DFT results

SiO2 on Si0.75Ge0.25(001) pseudomorphic to Si, Si dangling bond (backed by two Si and one Ge, a centre of the Pb family) near the interface, 0.9 Å into the Si0.75Ge0.25 from interface 1, total charge 0, reaction: Si-H + H2S → Si-SH + H2; r2SCAN+rVV10 (remark: one path at one site in one model; the reactants have a lower arrangement; the products have a lower arrangement; not checked against measurements); reaction energy (final less initial state) 0.10 eV
a regular Al-O bond near the interface of amorphous Al2O3 on monolayer MoS2, 2.1 Å into the amorphous Al2O3 from interface 1, total charge 0, reaction: among the atoms of Al-O + HF, a step that breaks Al-O, Al-O, Al-O and O-H and forms Al-O, Al-O and O-H; RPBE (remark: one path at one site in one model; may include a change elsewhere in the stack; not checked against measurements); reaction energy (final less initial state) -0.31 eV
an O vacancy near the interface of HfO2/SiO2 on Si0.75Ge0.25(001) strained to Si, 2.6 Å into the amorphous SiO2 from interface 1, the upper (001) face of Si0.75Ge0.25 against SiO2, total charge 0, reaction: among the atoms of Si-Si + a free H atom, a step that breaks Si-H and forms Si-Si and Si-H; RPBE (remark: one path at one site in one model; the start was held apart, and is no minimum; not checked against measurements); reaction energy (final less initial state) -2.05 eV
Si dangling bond back-bonded to three Si atoms near the Al2O3/Si(001) interface, 0.9 Å into the Si from interface 1, the upper (001) face of Si against Al2O3, total charge 0, reaction: Si-H + NH3 → Si-NH2 + H2; HSE06 (remark: one path at one site in one model; an end point may not be fully relaxed; the path dips below its start; not checked against measurements); reaction energy (final less initial state) -0.62 eV
an O vacancy near the interface of SiO2 on the polar faces of 4H-SiC, 3.1 Å into the amorphous SiO2 from interface 1, the Si face, (0001), of 4H-SiC against SiO2, total charge 0, reaction: Si-Si + NH3 → Si-NH2 + H-Si; HSE06 (remark: one path at one site in one model; the bonds that change differ from those named; an end point may not be fully relaxed; the reactants have a lower arrangement; the products have a lower arrangement; not checked against measurements); reaction energy (final less initial state) -0.79 eV
regular bond between Si and O near the interface of amorphous SiO2 on β-phase Ga2O3(-201), 1.7 Å into the amorphous SiO2 from interface 1, total charge 0, reaction: Si-O + HF → Si-F + H-O; RPBE (remark: one path at one site in one model; the bonds that change differ from those named; an end point may not be fully relaxed; the reactants have a lower arrangement; not checked against measurements); reaction energy (final less initial state) -0.79 eV
Si₂Ge≡Ge• centre near the SiO2/relaxed Si0.25Ge0.75(001) interface, 0.9 Å into the Si0.25Ge0.75 from interface 1, total charge 0, reaction: Ge-H + H2O → Ge-OH + H2; r2SCAN+rVV10 (remark: one path at one site in one model; an end point may not be fully relaxed; the reactants have a lower arrangement; the products have a lower arrangement; not checked against measurements); reaction energy (final less initial state) 0.83 eV
gallium dangling bond back-bonded to three nitrogen atoms near the interface of SiO2 on polar Al0.25Ga0.75N faces, 0.6 Å into the Al0.25Ga0.75N from interface 1, the metal face, (0001), of Al0.25Ga0.75N against SiO2, total charge 0, reaction: among the atoms of Ga-H + H2O, a step that breaks Ga-H, Ga-O and O-H and forms Al-O, Ga-O and H-H; HSE06 (remark: one path at one site in one model; may include a change elsewhere in the stack; not checked against measurements); reaction energy (final less initial state) 1.04 eV
regular O atom near the interface of SiO2 on Si0.5Ge0.5(001) strained to Si, 0.3 Å into the Si0.5Ge0.5 from interface 1, total charge +1, reaction: H in a bond of the channel → H on the interface's O; HISS (remark: one path at one site in one model; not checked against measurements); reaction energy (final less initial state) 0.22 eV
gallium dangling bond back-bonded to three nitrogen atoms near the interface of SiO2 on polar GaN faces, 0.7 Å into the GaN from interface 1, the Ga face, (0001), of GaN against SiO2, total charge 0, reaction: among the atoms of Ga-F + H2O, a step that breaks Ga-F, Ga-O and Ga-O and forms Ga-O, Ga-O and Ga-F; RPBE (remark: one path at one site in one model; not checked against measurements); reaction energy (final less initial state) -1.53 eV
an O vacancy near the interface of monoclinic HfO2(001) on amorphous SiO2, 2.2 Å into the amorphous SiO2 from interface 1, total charge 0, reaction: among the atoms of Si-Si + NH3, a step that breaks Si-Si and N-H and forms Hf-O, Hf-N, Hf-O, Si-O and Si-H; HSE06 (remark: one path at one site in one model; not checked against measurements); reaction energy (final less initial state) -2.26 eV
regular Hf-O bond near the interface of HfO2-covered GaN(0001), 1.4 Å into the amorphous HfO2 from interface 1, the Ga face, (0001), of GaN against HfO2, total charge 0, reaction: among the atoms of Hf-O + H2, a step that breaks H-H and forms O-H, Hf-H and Hf-H; RPBE (remark: one path at one site in one model; not checked against measurements); reaction energy (final less initial state) -0.06 eV